amorphous In-Ga-Zn oxide (In:Ga:Zn = 2:1:2), Zn atom (bonded to 4 O; 2.88 Å from the defect) at an O vacancy (charge +2; the missing O was bonded to 2 In and 1 Zn; nearest metals In at 2.2 Å, In at 2.3 Å, Zn at 2.5 Å, Zn at 2.9 Å and Ga at 3.5 Å) by LAK on r²SCAN geometries (remark: such values missed their lab check; a learned potential made the glass; the sign means little, as η is near 1) => ⁶⁷Zn quadrupole coupling constant (C_Q) 13.3 MHz
amorphous In-Zn oxide (In:Zn = 1:3), Zn atom (bonded to 5 O; to 4 O without the defect; 2.19 Å from the defect) at an O vacancy (charge +2; the missing O was bonded to 1 In and 2 Zn; nearest metals Zn at 2.2 Å, In at 2.2 Å, Zn at 2.2 Å, Zn at 2.5 Å and Zn at 2.8 Å) by r²SCAN (remark: such values missed their lab check; a learned potential made the glass) => ⁶⁷Zn quadrupole coupling constant (C_Q) 27.7 MHz, EFG asymmetry parameter η 0.37
a-In–Ga–Zn–O with cation ratio In:Ga:Zn = 5:1:6, Zn atom (bonded to 4 O; 3.57 Å from the defect) at interstitial H (charge -1; as H on metal; nearest metals Zn at 1.7 Å, Zn at 1.8 Å, Zn at 2.9 Å, Zn at 2.9 Å and In at 3.1 Å) by r²SCAN (remark: such values missed their lab check; a learned potential made the glass; usually not the lowest form at this charge) => ⁶⁷Zn quadrupole coupling constant (C_Q) 27.8 MHz, EFG asymmetry parameter η 0.63
Ga-Zn-O in the amorphous phase (Ga:Zn at. ratio 1:5), Zn atom (bonded to 4 O; 3.95 Å from the defect) at interstitial H (charge -1; as a hydroxyl; nearest metals Zn at 2.2 Å, Zn at 2.3 Å, Zn at 2.3 Å, Zn at 2.4 Å and Zn at 2.5 Å) by HSE06 on r²SCAN geometries (remark: such values missed their lab check; a learned potential made the glass; it may ionize in a larger cell; metals trap two of the electrons, and in HSE06 such forms are almost never as stable as charge +1) => ⁶⁷Zn quadrupole coupling constant (C_Q) 21.6 MHz
In-Zn-O in the amorphous phase (In:Zn at. ratio 1:5), Zn atom (neighbours O at 1.94, 1.95, 1.99 and 2.04 Å; nearest metal Zn at 2.76 Å; 2.49 Å from the defect) at interstitial H (charge +1; as a hydroxyl; nearest metals Zn at 2.2 Å, Zn at 2.4 Å, Zn at 2.5 Å, Zn at 2.6 Å and Zn at 3.0 Å) by LAK on r²SCAN geometries (remark: such values missed their lab check; a learned potential made the glass; includes a lasting rearrangement of the glass) => ⁶⁷Zn quadrupole coupling constant (C_Q) 21.9 MHz, EFG asymmetry parameter η 0.62
Ga-Zn-O in the amorphous phase (Ga:Zn at. ratio 1:2), Zn atom (bonded to 4 O; 2.86 Å from the defect) at an O vacancy (charge +2; the missing O was bonded to 1 Ga and 3 Zn; nearest metals Zn at 2.1 Å, Ga at 2.3 Å, Zn at 2.5 Å, Zn at 2.7 Å and Zn at 2.9 Å) by LAK on r²SCAN geometries (remark: such values missed their lab check; a learned potential made the glass; includes a lasting rearrangement of the glass) => ⁶⁷Zn quadrupole coupling constant (C_Q) -20.2 MHz
In-Zn-O in the amorphous phase (In:Zn at. ratio 1:1), Zn atom (bonded to 4 O; 3.75 Å from the defect) at an O vacancy (charge +2; the missing O was bonded to 4 In; nearest metals In at 2.2 Å, In at 2.3 Å, In at 2.4 Å, In at 2.8 Å and Zn at 3.2 Å) by r²SCAN (remark: such values missed their lab check; a learned potential made the glass) => ⁶⁷Zn quadrupole coupling constant (C_Q) 18.2 MHz, EFG asymmetry parameter η 0.66
Ga-Zn-O in the amorphous phase (Ga:Zn at. ratio 1:1), Zn atom (bonded to 4 O; to 3 O without the defect; 3.39 Å from the defect) at interstitial H (charge +1; as a hydroxyl; nearest metals Zn at 2.3 Å, Ga at 2.6 Å, Ga at 2.6 Å, Zn at 2.6 Å and Zn at 2.7 Å) by HSE06 on r²SCAN geometries (remark: such values missed their lab check; a learned potential made the glass) => ⁶⁷Zn quadrupole coupling constant (C_Q) 45.0 MHz
a-In–Ga–Zn–O with cation ratio In:Ga:Zn = 2:1:3, Zn atom (bonded to 4 O at 1.93 to 2.01 Å), pristine, quenched model 3 by HSE06 on r²SCAN geometries (remark: such values missed their lab check; a learned potential made the glass) => ⁶⁷Zn quadrupole coupling constant (C_Q) 25.0 MHz
Ga-Zn-O in the amorphous phase (Ga:Zn at. ratio 2:1), Zn atom (bonded to 5 O; 3.65 Å from the defect) at an O vacancy (charge +2; the missing O was bonded to 2 Ga and 1 Zn; nearest metals Ga at 2.0 Å, Ga at 2.3 Å, Zn at 2.5 Å, Ga at 3.1 Å and Ga at 3.4 Å) by HSE06 on r²SCAN geometries (remark: such values missed their lab check; a learned potential made the glass; includes a lasting rearrangement of the glass; the sign means little, as η is near 1) => ⁶⁷Zn quadrupole coupling constant (C_Q) -23.6 MHz
In-Zn-O in the amorphous phase (In:Zn at. ratio 1:2), Zn atom (bonded to 4 O at 1.98 to 2.02 Å), pristine, quenched model 3 by HSE06 on r²SCAN geometries (remark: such values missed their lab check; a learned potential made the glass) => ⁶⁷Zn quadrupole coupling constant (C_Q) 42.8 MHz
a-In–Ga–Zn–O with cation ratio In:Ga:Zn = 1:1:4, Zn atom (bonded to 4 O; 3.42 Å from the defect) at an O vacancy holding one H (charge +1; as H on metal; the missing O was bonded to 1 In and 2 Zn; nearest metals Zn at 1.7 Å, Zn at 1.7 Å, Zn at 2.8 Å, In at 3.0 Å and In at 3.3 Å) by r²SCAN (remark: such values missed their lab check; a learned potential made the glass; includes a lasting rearrangement of the glass) => ⁶⁷Zn quadrupole coupling constant (C_Q) 16.5 MHz, EFG asymmetry parameter η 0.67